Computed values

1. monoclinic Pb2Zn2SSe3 in Pm, No. 6: r2SCAN meta-GGA (remark: doubtful: it relaxed to a cell whose proportions differ from the given one's by over 8%) average volume per atom 25.8 Å³ per atom
2. SnGeSeTe in P21/m, -1% uniaxial strain along [010]: optB88-vdW average volume per atom 29.0 Å³ per atom
3. trigonal Ti2RhAl3 in P3m1, No. 156: MS0 average volume per atom 16.0 Å³ per atom
4. monoclinic VCr2 in C2/m, No. 12: DFT (PBEsol) average volume per atom 11.6 Å³ per atom
5. hexagonal TiRhGe in P-62m, No. 189: r²SCAN-L average volume per atom 15.3 Å³ per atom
6. cubic TiPdZn2 in F-43m, No. 216: LAK average volume per atom 15.2 Å³ per atom
7. triclinic SnGe7Si4 in P1, No. 1: DFT-LDA average volume per atom 22.2 Å³ per atom
8. cubic VNb3 in Fm-3m, No. 225: TPSS average volume per atom 16.8 Å³ per atom
9. tetragonal VNO in I41md, No. 109: MS0 average volume per atom 10.9 Å³ per atom
10. BaAuO4 in P-1: HSE06 hybrid DFT average volume per atom 16.2 Å³ per atom
11. tetragonal Zr3FeRh2 in P4/mmm, No. 123: HSE03 (remark: doubtful) average volume per atom 17.6 Å³ per atom
12. CuBr3 in C2/m: DFT-LDA average volume per atom 23.3 Å³ per atom